Calculated properties

* ZnSe, +1% (001) biaxial strain: GGA-PBEsol computed E$_g$^dir 1.156 eV; vs measured: unstrained ZnSe (cubic, F-43m): band gap 2.67 eV (300 K)